Simulation summary

the gas-phase ligand exchange Hf(N(CH3)2)4 + Zn(C2H5)2 → Hf(N(CH3)2)3(C2H5) + Zn(N(CH3)2)(C2H5) by r2SCAN-D4//ωB97X-D3(BJ) (remark: not checked against measurements) => H(products) − H(reactants) at 298 K 68.7 kJ/mol
gas-phase ligand exchange Ni(acac)2 + Al(CH3)3 → Ni(acac)(CH3) + Al(acac)(CH3)2, acac: acetylacetonate by PW6B95-D3(BJ)//ωB97X-D3(BJ) (remark: not checked against measurements; a ground state's spin is unsure) => H(products) − H(reactants) at 298 K -72.2 kJ/mol
Co(TMEDA)Cl₂ + SiH(CH₃)₃ → CoH(TMEDA)Cl + SiCl(CH₃)₃ (ligand exchange, gas phase), tmeda: tetramethylethylenediamine by PBE0-D3(BJ)//ωB97X-D3(BJ) (remark: not checked against measurements) => H(products) − H(reactants) at 298 K 67.6 kJ/mol
ligand redistribution RhH₂Cl(g) + AlH₃(g) → RhH₃(g) + AlH₂Cl(g) by ωB97M-V//ωB97X-D3(BJ) (remark: not checked against measurements) => H(products) − H(reactants) at 298 K -126.0 kJ/mol, free enthalpy of reaction ΔrG at 100 °C and 1 bar -125.8 kJ/mol, free enthalpy of reaction ΔrG at 200 °C and 1 bar -125.7 kJ/mol, free enthalpy of reaction ΔrG at 300 °C and 1 bar -125.6 kJ/mol, free enthalpy of reaction ΔrG at 400 °C and 1 bar -125.5 kJ/mol